compound  space group  system  measured  theory  remark  result
MgAuGa  F-43m  -  -  DFT-PBEsol  -  energy of formation -0.4 eV per atom
Ba3Sb2O8  R-3m  -  -  DFT-HSE06  -  lattice constant a 6.107 Å; lattice constant c 21.30 Å; density 5.675 g/cm³; mean distance to the nearest neighbour 2.039 Å; shortest distance from Sb to its first shell of neighbours 1.861 Å; longest distance from Sb to its first shell of neighbours 1.874 Å
NaInS2  R3m  -  NaInS2 (R-3m): band gap 2.3 eV  M06-SX  -  calculated band gap 3.0 eV
orthorhombic CuGeO3  Pmma  -1.5% axial strain in the [010] direction  -  LDA+U  not the ground state  net moment 0.2 μB per atom
Rb2LiSb  F-43m  -  -  DFT-HSE06  -  density 3.623 g/cm³; mean distance to the nearest neighbour 3.546 Å; lattice constant a 8.190 Å; mean distance from the Rb site to its 8 nearest neighbours 3.546 Å
YRhCoP2  I-4m2  at the lattice parameters of CaRhCoP2  -  PBEsol+DMFT  -  calculated band gap 0.0 eV
YRh  Pm-3m  at the lattice parameters of ScRh  -  DFT-r2SCAN  -  density of states within about 0.2 eV of the Fermi level 0.449 states/eV per atom; mean Fermi velocity 5.423 10⁵ m/s
Sc3FeRh2  P4/mmm  -  -  DFT-PBEsol  -  energy of formation -0.7 eV per atom
Hf4AuZnN2  P-6m2  -  -  DFT-HSE06  -  energy of formation -1.0 eV per atom
D022 VNi3  I4/mmm  -0.8% uniaxial strain along [001]  -  DFT-PBEsol  without LO-TO splitting  top optical phonon 277 cm⁻¹
Mg2SeTe  R-3m  at 4 GPa  -  MGGAC  -  calculated band gap 1.6 eV
MgV2O5  Cmcm  -  -  PBEsol+U  -  largest spin moment on one atom 0.792 μB